C$_{19}$H$_{12}$INO (P2$_{1}$); r²SCAN+rVV10; V$_{zz}$ at the O nucleus 25.2 ×10²¹ V/m²; EFG asymmetry parameter η at the O site 0.59; magnitude of C$_{Q}$(O) 15.6 MHz; maximum oxygen nuclear quadrupole resonance (NQR) frequency 4.42 MHz; V$_{zz}$ at the N nucleus 3.02 ×10²¹ V/m²; EFG asymmetry parameter η at the N site 0.19